Q: What does HSE06+BSE give for SrY₂F₈ in C2/m (-1% [001] uniaxial strain)?
A: The binding energy of the lowest direct exciton is 1.693 eV, the energy of the lowest bright exciton is 7.796 eV and the refractive index at 589 nm with excitons is 1.635.

Q: What does HSE06+BSE give for CaHe₂SnF₆ in Fm-3m?
A: The binding energy of the lowest direct exciton is 3.306 eV, the energy of the lowest bright exciton is 5.869 eV and the refractive index at 589 nm with excitons is 1.446.

Task: estimate the HSE06+BSE result for Al₄GeO₈ in C2/m (+2% [100] uniaxial strain).
Answer: binding energy of the lowest direct exciton 0.755 eV and refractive index at 589 nm with excitons 1.776

Q: What does HSE06+BSE give for CsO₄Br in I4₁/amd?
A: The binding energy of the lowest direct exciton is 3.526 eV and the energy of the lowest bright exciton is 4.221 eV.